three-N-backbonded Si dangling bond plus OH near the interface between Si3N4 and the polar faces of Al0.25Ga0.75N, 1.0 Å into the amorphous Si3N4 from interface 2, the N face, (000-1), of Al0.25Ga0.75N against Si3N4 by HISS (remark: one site in one model; the site was built around H, so may be tight; a lower structure may be missing; not checked against measurements) → ΔE of passivation with O2 and H2 molecular references at EF = E_midgap(Al0.25Ga0.75N), negative = exothermic -4.22 eV, passivation energy E_pass (H2O in, 1/2 H2 out, negative = exothermic) at midgap Fermi level of Al0.25Ga0.75N -1.46 eV
three-N-backbonded Ga dangling bond plus OH near the interface between SiO2 and the polar faces of Al0.25Ga0.75N, 0.6 Å into the Al0.25Ga0.75N from interface 1, the metal face, (0001), of Al0.25Ga0.75N against SiO2 by HSE06 (remark: one site in one model; the site was built around H, so may be tight; a lower structure may be missing; the passivant also bonds to other atoms; not checked against measurements) → ΔE of passivation with O2 and H2 molecular references at EF = E_midgap(Al0.25Ga0.75N), negative = exothermic -3.01 eV, passivation energy E_pass (H2O in, 1/2 H2 out, negative = exothermic) at midgap Fermi level of Al0.25Ga0.75N -0.39 eV